Simulation summary

wurtzite BeSe (space group P6$_{3}$mc), +1.5% shear strain between [1-100] and [11-20] by TASK => computed lowest direct bandgap 5.492 eV; vs experiment: unstrained BeSe (zincblende, F-43m): smallest direct gap = 5.5 eV (direct gap at zone centre)
HfZr3O8 (space group Pm) by r²SCAN+D3(BJ) => hole effective mass (harmonic mean over directions) 1.176 m₀